Simulation summary

Crystal & Symmetry & Case & Method & Remark & Result \\
\hline
AsB$_{2}$Cs$_{6}$P$_{3}$ & P1, #1 & - & DFT (LDA) & doubtful & hole conductivity effective mass (directional harmonic mean) 1.472 m0 \\
Bi$_{2}$F$_{8}$Mg & C2/m, #12 & - & r2SCAN+D3(BJ) & - & hole conductivity effective mass (directional harmonic mean) 1.792 m0; ω$_{max}$(Γ) of the simulation cell 538.7 1/cm \\
BaCa$_{2}$O$_{8}$Ta$_{2}$ & R3m, #160 & - & r2SCAN+D3(BJ) & doubtful & hole conductivity effective mass (directional harmonic mean) 2.789 m0 \\
Br$_{6}$Na$_{2}$Pt & R$\bar{3}$, #148 & - & HSE06+D3(BJ) & - & hole conductivity effective mass (directional harmonic mean) 0.866 m0; isotropic shear modulus μ (Hill approximation) 10.11 GPa; polycrystalline Young's modulus (Hill) 25.83 GPa; elastic stiffness c11 38.43 GPa; elastic stiffness c12 15.06 GPa; elastic stiffness c13 11.67 GPa \\
Br$_{4}$S$_{3}$SeZn$_{4}$ & P1, #1 & - & r2SCAN+D3(BJ) & - & hole conductivity effective mass (directional harmonic mean) 0.963 m0 \\
CuK$_{2}$RbSe$_{2}$ & I4/mmm, #139 & - & DFT-PBEsol & doubtful & hole conductivity effective mass (directional harmonic mean) 3.538 m0 \\
Ag$_{2}$Cl$_{3}$K & Immm, #71 & - & DFT-PBEsol & - & hole conductivity effective mass (directional harmonic mean) 0.995 m0; isotropic shear modulus μ (Hill approximation) 6.95 GPa; polycrystalline Young's modulus (Hill) 19.21 GPa; Poisson's ratio ν$_{H}$ in the Hill approximation 0.381; speed of sound (longitudinal, polycrystalline) 2.991 km/s \\
CsKCd2As2 & P-3m1 & - & DFT-r2SCAN & doubtful: the gap is so narrow that the bands may be inverted & hole conductivity effective mass (directional harmonic mean) 0.046 m0 \\
AlF$_{6}$La & Fm$\bar{3}$m, #225 & - & r2SCAN+D3(BJ) & doubtful & hole conductivity effective mass (directional harmonic mean) 5.817 m0 \\
ClF$_{3}$N$_{4}$Th$_{4}$ & Cm, #8 & - & DFT-PBEsol & - & hole conductivity effective mass (directional harmonic mean) 1.108 m0; isotropic shear modulus μ (Hill approximation) 33.31 GPa; polycrystalline Young's modulus (Hill) 82.70 GPa; ω$_{max}$(Γ) of the simulation cell 628.7 1/cm; Poisson's ratio ν$_{H}$ in the Hill approximation 0.241; speed of sound (longitudinal, polycrystalline) 3.433 km/s \\
ordered LiBr$_{0.2}$I$_{0.8}$ & I4/mmm, #139 & - & DFT-PBEsol & doubtful & hole conductivity effective mass (directional harmonic mean) 0.887 m0 \\
AsLaSSr & R3m, #160 & - & DFT-PBEsol & - & hole conductivity effective mass (directional harmonic mean) 0.528 m0; isotropic shear modulus μ (Hill approximation) 36.03 GPa; polycrystalline Young's modulus (Hill) 89.55 GPa; elastic stiffness c11 107.3 GPa; elastic stiffness c12 32.14 GPa \\
ordered Cd$_{0.75}$Zn$_{0.25}$Te & R3m, #160 & - & DFT-PBEsol & - & hole conductivity effective mass (directional harmonic mean) 0.148 m0; isotropic shear modulus μ (Hill approximation) 15.64 GPa; polycrystalline Young's modulus (Hill) 41.82 GPa; elastic stiffness c11 66.28 GPa; elastic stiffness c12 31.45 GPa \\
CaHf$_{2}$O$_{6}$Zn & Imm2, #44 & - & DFT-PBEsol & - & hole conductivity effective mass (directional harmonic mean) 1.063 m0 \\
Ba$_{3}$OSi & Imma, #74 & - & DFT-r2SCAN & doubtful: the gap is so narrow that the bands may be inverted & hole conductivity effective mass (directional harmonic mean) 0.206 m0 \\
CuI$_{5}$NaRb$_{3}$ & Imm2, #44 & - & AM05 & - & hole conductivity effective mass (directional harmonic mean) 1.102 m0 \\
CuIn$_{2}$LiTe$_{4}$ & I$\bar{4}$2m, #121 & - & r2SCAN+D3(BJ)-ATM & - & hole conductivity effective mass (directional harmonic mean) 0.281 m0 \\
AuCsMgSSe & C2/m, #12 & - & DFT-r2SCAN & doubtful & hole conductivity effective mass (directional harmonic mean) 0.541 m0 \\
As$_{3}$Mg$_{2}$PPbSn & P1, #1 & - & optB86b-vdW & doubtful: the gap is so narrow that the bands may be inverted & hole conductivity effective mass (directional harmonic mean) 0.083 m0 \\
BaTiWO6 & P312 & - & r2SCAN+rVV10 & - & hole conductivity effective mass (directional harmonic mean) 1.072 m0 \\
KN$_{3}$ & R$\bar{3}$m, #166 & - & rMS-RPBEl & - & hole conductivity effective mass (directional harmonic mean) 2.900 m0 \\
CdSeSnTe & P6$_{3}$mc, #186 & - & rVV10 & - & hole conductivity effective mass (directional harmonic mean) 0.294 m0; isotropic shear modulus μ (Hill approximation) 8.06 GPa; polycrystalline Young's modulus (Hill) 21.62 GPa; elastic stiffness c11 43.08 GPa; elastic stiffness c12 17.49 GPa \\
CaO$_{6}$Ta$_{2}$ & P4/mmm, #123 & - & DFT-r2SCAN & doubtful & hole conductivity effective mass (directional harmonic mean) 1.498 m0 \\
LiCaP & P-6m2 & - & DFT-PBEsol & doubtful & hole conductivity effective mass (directional harmonic mean) 0.816 m0 \\
Ba4PbTeSe4 & I4/m & - & DFT-r2SCAN & doubtful & hole conductivity effective mass (directional harmonic mean) 0.281 m0 \\
Au$_{3}$S$_{2}$Te$_{2}$V & Cmm2, #35 & - & DFT-r2SCAN & - & hole conductivity effective mass (directional harmonic mean) 0.335 m0 \\
ordered Mg$_{0.5}$Cd$_{0.5}$S$_{0.5}$Se$_{0.5}$ & P3m1, #156 & at p = 3 GPa & WC & - & hole conductivity effective mass (directional harmonic mean) 0.496 m0 \\
Cl$_{6}$CsInTl$_{2}$ & R3, #146 & - & DFT (LDA) & - & hole conductivity effective mass (directional harmonic mean) 2.011 m0; isotropic shear modulus μ (Hill approximation) 2.82 GPa; polycrystalline Young's modulus (Hill) 7.92 GPa; elastic stiffness c11 31.63 GPa; elastic stiffness c12 27.33 GPa \\
H$_{6}$In$_{2}$Ra & R3m, #160 & - & r2SCAN+SOC & - & hole conductivity effective mass (directional harmonic mean) 1.167 m0 \\
BeCaP$_{4}$SiSn & I$\bar{4}$, #82 & - & DFT (LDA) & doubtful & hole conductivity effective mass (directional harmonic mean) 0.515 m0 \\
Br$_{3}$Mg$_{3}$P & Pm$\bar{3}$m, #221 & - & DFT (LDA) & - & hole conductivity effective mass (directional harmonic mean) 0.532 m0; isotropic shear modulus μ (Hill approximation) 34.84 GPa; polycrystalline Young's modulus (Hill) 85.79 GPa; elastic stiffness c11 112.1 GPa; elastic stiffness c12 23.74 GPa \\
ordered ZnSe$_{0.5}$S$_{0.25}$Te$_{0.25}$ & Pm, #6 & - & r2SCAN+D4 & - & hole conductivity effective mass (directional harmonic mean) 0.313 m0 \\